Calculated properties

Within HSE06 ΔSCF on r2SCAN geometries, C on O's site next to Cl on O's site in monoclinic ZrO2 [P21/c] (charge -1, on the O site with 4 Zr at 2.15 to 2.27 Å and the O site with 3 Zr at 2.05 to 2.16 Å, atom: Cl with 4 Zr at 2.43 to 2.93 Å, 7 O at 2.60 to 3.05 Å and 1 C at 2.82 Å, part of the defect) (remark: such values missed their lab check, which had only other elements) is found to have a Cl 2p binding energy minus that of chlorine substituting for oxygen in charge state +1 of -0.72 eV.
Within HSE06 ΔSCF on r2SCAN geometries, Se on Si's site next to interstitial Cl in diamond cubic Si [Fd-3m] (charge +1, atom: Cl with 1 Si at 2.06 Å, part of the defect) (remark: such values missed their lab check, which had only other elements; one k-point can split like atoms by about 0.3 eV) is found to have a Cl 2p core-level binding energy shift relative to interstitial Cl in charge state +1 of -1.28 eV.